Computed values

Cs$_{4}$SiS$_{4}$(221) (P4$_{2}$/nmc) by r2SCAN meta-GGA -> surface energy 0.2 J/m2
TaNi2Te2 (Pnma), (001) surface, no spin by r²SCAN+rVV10 -> surface energy 0.2 J/m2
Zr$_{3}$Tc$_{2}$Zn(0001) (P$\bar{3}$m1) by r2SCAN meta-GGA -> surface energy 1.9 J/m2
La$_{3}$Ni$_{2}$Ge$_{2}$(210) (Pbcm), no spin by GGA-PBEsol -> surface energy 1.1 J/m2
RbNaZn$_{3}$O$_{4}$(201) (Cm) by r2SCAN meta-GGA -> surface energy 0.6 J/m2
Ti3SnO8 (Cmmm), (110) surface by r²SCAN+U+rVV10 -> surface energy 1.3 J/m2
monoclinic ScOF (P21/c), (111) surface by r2SCAN meta-GGA -> surface energy 0.9 J/m2
cryolite-type sodium hexafluorochromate(III), (001) facet by r²SCAN+U -> surface energy 0.6 J/m2
ScCdIn$_{2}$(100) (P4/mmm) by r²SCAN+rVV10 -> surface energy 1.2 J/m2
AuInI$_{4}$(101) (I$\bar{4}$) by r²SCAN+rVV10 -> surface energy 0.2 J/m2
MnP$_{4}$O$_{11}$(010) (P2$_{1}$/c) by r²SCAN+U -> surface energy 0.6 J/m2
SrW$_{2}$O$_{6}$(111) (C2/m) by r2SCAN meta-GGA -> surface energy 0.8 J/m2
Fe5Ga3Ge2 (Cmcm), (023) surface by r2SCAN meta-GGA -> surface energy 1.4 J/m2
MnFeGa2 (P4/mmm), (111) surface by r2SCAN meta-GGA -> surface energy 1.3 J/m2
RbNa$_{2}$YI$_{6}$(0001) (R3) by r²SCAN+rVV10 -> surface energy 0.1 J/m2
BeAl$_{2}$SiN$_{4}$(112) (I$\bar{4}$) by r2SCAN meta-GGA -> surface energy 3.0 J/m2